[r²SCAN] S1 Sb2 Te2, 2D form (remark: doubtful: it includes the strain energy of another functional's geometry): mixing energy relative to isostructural Sb2Te3 and Sb2S3 sheets = 30.34 meV per atom
[PBE] ordered Sb2Te0.75S2.25, 2D form: mixing energy relative to isostructural Sb2Te3 and Sb2S3 sheets = 29.98 meV per atom
[PET-MAD-S 1.6 (machine-learned potential)] ordered Sb2Te0.25S2.75, 2D form: mixing energy relative to isostructural Sb2Te3 and Sb2S3 sheets = 22.27 meV per atom
[r²SCAN] Sb8Te7S5, sheet (remark: doubtful: it includes the strain energy of another functional's geometry): mixing energy relative to isostructural Sb2Te3 and Sb2S3 sheets = 32.33 meV per atom